DFT results

With DFT-r2SCAN, we obtain for interstitial C at the coincidence interface of B20 CoSi(001) with TiN(001) (one solute atom per 0.77 nm², matched at 4:9 surface cells, rotated by 0°, TiN strained by -2.4% and -2.4%) (remark: not checked against measurements; an idealized interface, with no sites tried inside the TiN; r2SCAN probably overstates its magnetism; the host has moments that may be an artifact; the interface was relaxed in a higher electronic state) a minimum segregation energy over all sites, referenced to an interstitial site in bulk CoSi (negative = attractive) of -3.05 eV.